- trigonal Zr₄CN₂Cl₂ (P3̄m1, #164): r²SCAN+D4, with independent particles film's extinction coefficient k at 193 nm 1.11, film's refractive index n at 193 nm 2.08
- orthorhombic GeClF (Pnma, #62): r²SCAN with the gap of HSE06, with independent particles film's extinction coefficient k at 193 nm 1.12, film's refractive index n at 193 nm 2.05
- mcbirneyite (Cu₃V₂O₈): r²SCAN+U with the gap of HSE06, with independent particles film's extinction coefficient k at 193 nm 0.94, film's refractive index n at 193 nm 2.37
- rhombohedral YAg₃S₃ (R3̄, #148): r²SCAN with the gap of HSE06, with independent particles film's extinction coefficient k at 193 nm 1.62, film's refractive index n at 193 nm 2.28
- trigonal ordered Hf₀.₅Zr₀.₅O (P321, #150): r²SCAN, with independent particles film's extinction coefficient k at 193 nm 0.85, film's refractive index n at 193 nm 1.50, thickness for an optical density of 3 at 193 nm 127 nm
- Hg2In4O2SeS4Cl2 (P1): r²SCAN+rVV10 with the gap of HSE06, with independent particles film's extinction coefficient k at 193 nm 1.21, film's refractive index n at 193 nm 2.07
- CCTO (CaCu₃Ti₄O₁₂): r²SCAN+U with the gap of HSE06, with independent particles film's extinction coefficient k at 193 nm 1.52, film's refractive index n at 193 nm 1.86
- orthorhombic Ca₂PdO₄ (Pbam, #55): r²SCAN with the gap of HSE06, with independent particles film's extinction coefficient k at 193 nm 1.98, film's refractive index n at 193 nm 1.53
- hexagonal PtB (P6₃/mmc, #194): r²SCAN, with independent particles film's extinction coefficient k at 193 nm 2.22, film's refractive index n at 193 nm 1.81
- rhombohedral Al₅Se₈ (R3̄m, #166): r²SCAN+rVV10, with independent particles film's extinction coefficient k at 193 nm 2.19, film's refractive index n at 193 nm 2.67, thickness for an optical density of 3 at 193 nm 47 nm
- orthorhombic InCl (Cmcm, #63): r²SCAN with the gap of HSE06, with independent particles film's extinction coefficient k at 193 nm 1.77, film's refractive index n at 193 nm 1.48
- Na2YScS4 (R-3m): r²SCAN with the gap of HSE06, with independent particles film's extinction coefficient k at 193 nm 1.11, film's refractive index n at 193 nm 2.24
- tetragonal SiSeS (I4̄2d, #122): r²SCAN with the gap of HSE06, with independent particles film's extinction coefficient k at 193 nm 1.00, film's refractive index n at 193 nm 2.12
- Pt2HgIn3 (Pn-3m): r²SCAN+rVV10, with independent particles film's extinction coefficient k at 193 nm 1.46, film's refractive index n at 193 nm 1.17, thickness for an optical density of 3 at 193 nm 76 nm
- hexagonal Re₄FeOs₃ (P6̄m2, #187): r²SCAN, with independent particles film's extinction coefficient k at 193 nm 3.00, film's refractive index n at 193 nm 1.35, thickness for an optical density of 3 at 193 nm 36 nm
- rhombohedral In₃SnO₆ (R3̄, #148): r²SCAN, with independent particles film's extinction coefficient k at 193 nm 0.75, film's refractive index n at 193 nm 2.18, thickness for an optical density of 3 at 193 nm 139 nm
- cubic DyLu₃Hg₄ (Im3̄m, #229): r²SCAN, with independent particles film's extinction coefficient k at 193 nm 1.93, film's refractive index n at 193 nm 1.42, thickness for an optical density of 3 at 193 nm 57 nm
- orthorhombic Cd₃Se₄ (C222, #21): r²SCAN+rVV10, with independent particles film's extinction coefficient k at 193 nm 1.65, film's refractive index n at 193 nm 2.07
- Hf3CN (Fddd): r²SCAN, with independent particles film's extinction coefficient k at 193 nm 1.49, film's refractive index n at 193 nm 2.26
- KAgTa2O6 (R32): r²SCAN with the gap of HSE06, with independent particles film's extinction coefficient k at 193 nm 1.20, film's refractive index n at 193 nm 2.48
- orthorhombic YAlB₄ (Pbam, #55): r²SCAN+rVV10, with independent particles film's extinction coefficient k at 193 nm 2.11, film's refractive index n at 193 nm 2.13, thickness for an optical density of 3 at 193 nm 50 nm
- RhPdIn2 (Fm-3m): r²SCAN+rVV10, with independent particles film's extinction coefficient k at 193 nm 2.05, film's refractive index n at 193 nm 2.14, thickness for an optical density of 3 at 193 nm 51 nm
- monoclinic Li₂ScZrSb₈O₁₅N (C2, #5): r²SCAN+rVV10 with the gap of HSE06, with independent particles film's extinction coefficient k at 193 nm 1.17, film's refractive index n at 193 nm 2.14
- tetragonal Re₂OsAl₂ (I4/mmm, #139): r²SCAN, with independent particles film's extinction coefficient k at 193 nm 2.25, film's refractive index n at 193 nm 1.80, thickness for an optical density of 3 at 193 nm 47 nm